Simulation summary

amorphous InGaZnO4 of low density (5.53 g/cm³), Ga atom (with a share of the trapped electrons; neighbours O at 1.88, 1.91 and 1.93 Å; nearest metal In at 2.62 Å; 3.0 Å from the defect) at interstitial H (charge -1; as a hydroxyl; nearest metals Ga at 2.6 Å, Ga at 2.7 Å, Zn at 2.8 Å, In at 2.9 Å and In at 3.0 Å) by LAK on r2SCAN geometries (remark: such values missed their lab check; a learned potential made the glass; metals trap two of the electrons, and in HSE06 such forms are almost never as stable as charge +1; includes a lasting rearrangement of the glass) -> C_Q(⁷¹Ga) 26.1 MHz, EFG tensor asymmetry 0.35